Computed values

With r²SCAN, we obtain for a Zn atom (bonded to 4 O; 3.76 Å from the defect) (the higher in coupling of 2 such) at an O vacancy (charge 0; the missing O was bonded to 1 In, 1 Ga and 2 Zn; nearest metals Ga at 1.7 Å, Zn at 1.7 Å, Zn at 1.9 Å, In at 2.8 Å and Ga at 3.5 Å) in amorphous phase of In-Ga-Zn-O with 1:3:6 cation stoichiometry (remark: such values missed their lab check; a learned potential made the glass) a ⁶⁷Zn C_Q of 18.0 MHz and an asymmetry parameter η of the electric field gradient tensor of 0.72. With scalar-relativistic r2SCAN, we obtain for an isolated pair of neutral N and Na atoms (lowest electronic state found, spin-unrestricted) an expectation value of S² at a separation of 0.07 Å of 0.00, an expectation value of S² at a separation of 0.1 Å of 0.00, an expectation value of S² at a separation of 0.125 Å of 0.00, an expectation value of S² at a separation of 0.15 Å of 0.00, an expectation value of S² at a separation of 0.2 Å of 0.00 and an expectation value of S² at a separation of 0.25 Å of 2.02. With r²SCAN, we obtain for a substitutional tin impurity complexed with a sodium interstitial defect in diamond cubic silicon (space group Fd-3m) (defect charge of +1) (remark: such values missed their lab check; one k-point can split like atoms by about 0.3 eV; the frozen core may make Si's shifts 10 to 20% too large) a Si 2p binding-energy shift from the defect-free crystal in the initial-state approximation (average of 2 atoms 2.2 Å from the defect center) of 0.43 eV, a Si 2p binding-energy shift from the defect-free crystal in the initial-state approximation (average of 4 atoms 3.2 Å from the defect center) of 0.42 eV, a mean Si 2p BE shift vs. defect-free bulk in the initial-state approximation (2 atoms 3.5 Å from the defect centre, lower-valued of 2 groups at this distance) of 0.17 eV, a mean Si 2p BE shift vs. defect-free bulk in the initial-state approximation (2 atoms 3.5 Å from the defect centre, higher-valued of 2 groups at this distance) of 0.57 eV, a defect-induced change in the 2p binding energy of one silicon atom 4.2 Å from the center of the defect (initial-state model, relative to the perfect crystal) of 0.44 eV and a Si 2p binding-energy shift from the defect-free crystal in the initial-state approximation (average of 3 atoms 4.9 Å from the defect center) of 0.21 eV. With r2SCAN molecular dynamics, we obtain for a knocked-on nitrogen atom in Si3N4 (silicon nitride) (β-Si3N4 type, primary knock-on atom on a 3-fold axis with 3 bonds to Si, simulation cell of 182 atoms at 0 K, initial velocity along [0.03 -0.27 0.24 1], at 41° to the vector to a bonded neighbour, aimed 0.9 Å off the N atom 2.7 Å ahead, one run at a recoil energy of 17.2 eV) a final number of nitrogen vacancies (V_N) of 1, a final number of silicon vacancies (V_Si) of 0.00, a number of surviving interstitials, off-site atoms and antisites of 3, a number of atoms that replaced another atom of the same element of 0.00 and a final PKA displacement of 2.0 Å. With PBE0-D3(BJ)//ωB97X-D3(BJ), we obtain for the loss of O⁻ from TaOBr2 on gas-phase electron attachment to leave neutral TaBr2 (remark: not checked against measurements; a ground state's spin is unsure) a thermodynamic energy threshold E_thr at 0 K of 6.55 eV. With ωB97M-V//ωB97X-D3(BJ), we obtain for the gas-phase dissociation SiHF2Cl⁺ → SiF2Cl + H⁺ (remark: not checked against measurements) a 0 K dissociation energy of 5.45 eV. Calculations on HCl adsorbed on bare Re(0001) (coverage 0.95 per nm², intact) with RPBE (remark: the same calculation in r2SCAN+rVV10 missed its lab check; at best metastable, as a reacted form is lower in r2SCAN+rVV10) yield an adsorption energy (negative if bound) of -0.04 eV. With r²SCAN, we obtain for an O atom (bonded to 2 In and 2 Zn; 3.31 Å from the defect) at interstitial H (charge +1; as a hydroxyl; nearest metals Zn at 2.6 Å, In at 2.6 Å, In at 2.6 Å, Zn at 3.0 Å and Ga at 3.0 Å) in amorphous phase of In-Ga-Zn-O with 2:1:1 cation stoichiometry (remark: such values missed their lab check; a learned potential made the glass) a ¹⁷O quadrupole coupling constant (C_Q) of 2.56 MHz and an asymmetry parameter η of the electric field gradient tensor of 0.28. With r²SCAN, we obtain for an O atom (bonded to 1 In and 2 Ga; 2.97 Å from the defect) at an O vacancy holding one H (charge +1; as H on metal; the missing O was bonded to 2 Ga and 2 Zn; nearest metals Ga at 1.8 Å, Ga at 1.9 Å, Zn at 2.6 Å, Zn at 3.3 Å and Zn at 3.6 Å) in a-InGaZnO4 at a low density of 5.24 g/cm³ (remark: not checked against measurements; a learned potential made the glass; without the cell's charged background, about 0.2 eV higher per unit of positive charge; with the core hole its sign may differ) an initial-state O 1s core-level shift (CLS) from the mean O binding energy in the defect-free film of 0.52 eV and an initial-state O 1s core-level shift (CLS) from the same atom's binding energy in the pristine structure of 0.04 eV. Calculations on dissolved Cu in Nb (space group Im-3m) with RPBE on r2SCAN geometries (remark: the same calculation in r2SCAN missed its lab check) yield an equilibrium activation energy for diffusion by the interstitial mechanism, relative to its most stable site of 2.53 eV. With r²SCAN, we obtain for molybdenum at the coincidence-lattice interface of rhodium (111) with the titanium-terminated (111) face of TiN (interfacial solute density of one atom per 1.00 nm², 16:13 surface cells in coincidence at 13.9°, TiN side strained by -0.4% and -0.4%) (remark: not checked against measurements; an idealized interface, with no sites tried inside the TiN; the conductor would break within itself first) an E_seg^FS, solute from a bulk substitutional site in Rh to the TiN fracture surface (negative = binding) of 2.98 eV. Calculations on an O atom (neighbours Zn at 1.89 Å (which has 4 O), Zn at 1.96 Å (4 O), In at 2.05 Å (4 O), In at 2.62 Å (6 O); 1.84 Å from the defect) at an O vacancy (charge +2; the missing O was bonded to 2 In, 1 Ga and 1 Zn; nearest metals Zn at 2.0 Å, In at 2.2 Å, Ga at 2.3 Å, In at 2.6 Å and Zn at 3.1 Å) in amorphous In-Ga-Zn oxide (In:Ga:Zn = 4:2:3) (1 eV broadening, energy scale calibrated to ZnO's measured peak) with LAK with a full core hole on r2SCAN geometries (remark: such values missed their lab check; a learned potential made the glass) yield an oxygen K-edge XAS onset (0.25 Mb cross-section threshold) of 531.41 eV, a center of gravity of the O K-edge absorption from 528 to 548 eV of 538.17 eV, a photon energy of the 1st of 3 absorption maxima at the oxygen K edge of 534.2 eV, an energy of the 2nd of 3 peaks in the O K-edge XANES of 536.1 eV and an energy position of peak 3 of 3 in the O K-edge absorption spectrum of 539.7 eV. Calculations on Mn on Ni's site at the antiphase boundary on (110) in NiAl (space group Pm-3m) (with a shift of 1/2[1-11], after sliding sideways from the ideal structure) with r²SCAN yield a Bader charge on Mn at the site closest to the fault plane of -0.61 e, a nearest-neighbour distance of Mn at the site closest to the fault plane of 2.526 Å, a Bader charge of Mn far from the fault of -0.86 e, a Mn nearest-neighbour distance far from the fault plane of 2.54 Å and a ΔV_rel at a site remote from the fault plane of 4.5 Å³. Calculations on the gas-phase reaction Zr(N(CH3)2)3Cp → Zr(N(CH3)2)2(CH3N)Cp + CH3 with ωB97M(2)//PBE0-D3(BJ) (remark: not checked against measurements) yield a ΔH_298K of reaction of 343.8 kJ mol⁻¹. Calculations on the aqueous cleavage of the Si-N bond of Si(NH2)2(OH)-NHSiH3 (a cluster model of silicon nitride) by H2SO4 (3 further explicit waters, etchant at 1 mol/L, its parts already together, associative path) with ωB97M-V/C-PCM//B3LYP-D4 (remark: this method missed its lab check; in ωB97M-V/SMD it lies below a neighboring minimum, so is no barrier from that side) yield a ΔG_TS4 relative to the sum of the isolated reactants (H transfer, T = 25 °C) of -76.3 kJ mol⁻¹. With HSE06 + Boltzmann transport with a constant mean free path, we obtain for orthorhombic CrB4 (chromium tetraboride) (space group Immm) (r²SCAN geometry, a < b < c setting) (remark: not checked against measurements; the lattice has imaginary phonons at 295 K in one or more functionals) a transverse orbital magnetoresistance Δρ/ρ at Bλ = 100 T nm (averaged over three axes) of 2.6 %, a transverse orbital magnetoresistance Δρ/ρ at Bλ = 1000 T nm (averaged over three axes) of 83 %, a longitudinal orbital magnetoresistance Δρ/ρ at Bℓ = 100 T nm, averaged over three axes of 0.98 % and a longitudinal orbital magnetoresistance Δρ/ρ at Bℓ = 1000 T nm, averaged over three axes of 17 %. Calculations on a substitutional oxygen impurity at the fluorine site in α-calcium fluoride with G0W0 from r2SCAN + r2SCAN relaxation energies (remark: the host's gap may be too narrow; not converged with the cell's size; not checked against measurements) yield a charge-state transition level (0/1-) referenced to the VBM of 5.91 eV. With rev-vdW-DF2, we obtain for O_ad on IrAl(110) (mixed Al/Ir termination) (2.0 × 10¹⁴ O atoms/cm², lowest-energy position) a frequency ν of the softest of the three localized O modes with the host held fixed of 253 cm^-1, an O vibrational frequency (second highest of three modes, frozen lattice) of 429 cm^-1 and a highest of the three vibrational frequencies of O (host atoms fixed) of 487 cm^-1. Calculations on Al randomly substituted for Co in cubic CoAl (cobalt aluminide) (space group Pm-3m) (2.8 defects per 100 lattice sites, i.e. 6% of the Co sublattice) with PBEsol yield a typical Co–Co nearest-neighbor distance of 2.82 Å, a typical shortest Co–Al distance for each Co atom of 2.43 Å and a typical Al–Al nearest-neighbor distance of 2.76 Å. With PBE0-D3(BJ)/SMD//B3LYP-D4, we obtain for the aqueous cleavage of the V-O bond of VO(OH)2-OVO(OH)2 (a cluster model of V2O5) by acid hydrolysis with H3O⁺ (3 further explicit waters, etchant at 1 mol/L, hydrolysis) (remark: this method missed its lab check; probably too high, as the hydronium must stay beside the bond; the metal has fewer neighbors than in many solids, so may react far more easily than its film; the metal may hold too few waters; ωB97M-V's barriers on metals are below measured ones; forms with a further bridge, which can be much lower, were left out) a Δ‡G at 25 °C (greatest increase from the reactants or any preceding local minimum) of 72.2 kJ mol⁻¹ and a log10 of the Eyring rate constant per bond (s⁻¹) at 25 °C and 1 M etchant of 0.1. Calculations on bond cleavage in adsorbed SiH2N(C(CH3)(NCH(CH3)2))(CH(CH3)2) yielding the adsorbates iPr-amd and SiH2 on silicon-terminated NiSi2(111) (iPr-amd: N,N'-diisopropylacetamidinate) with RPBE//rev-vdW-DF2 (remark: not checked against measurements) yield a reaction energy with each species adsorbed separately of -0.08 eV. Calculations on S at the Σ7(321)[-111] symmetric tilt GB in fcc Cu (Cu-site substitution, solute areal density 1.05 nm⁻²) with PBEsol + Landauer transport (remark: the same calculation in r2SCAN missed its lab check on pure metals' clean boundaries; may not be converged) yield a solute contribution to the specific grain boundary resistance of 0.121 fΩ m², an area-normalized resistance of 0.276 fΩ m², a mean probability of electron backscattering at the interface of 24.1 % and an area-normalized Landauer conductance of 0.8708 ×10¹⁵ S/m². With RPBE-D3//r2SCAN+rVV10, we obtain for SiMe3(NMe2) adsorbed on bare AlN(10-10) (intact molecule, surface coverage 1.08 nm^-2) (remark: not checked against measurements; at best metastable, as a reacted form is lower in r2SCAN+rVV10) an adsorption energy (negative if bound) of -1.80 eV. With RPBE, we obtain for C/Co(0001) at 0.25 ML coverage (remark: the added element's arrangement is assumed) an E_d − E_F (outermost-layer Co atoms) of -1.45 eV.